Computed values

MnPdPt2 (space group P4mm) | MACE-MPA-0 (machine-learned potential) (remark: without LO-TO splitting) | highest optical phonon frequency at Γ: 240 cm⁻¹